First-principles data

HSE gives a substitutional Ge atom (GeSi) in Si (charge-state-specific ground-state geometry) a diagonal component of the isotropic elastic dipole tensor, P11 = P22 = P33 (charge state 0, positive for lattice expansion) of 1.5 eV.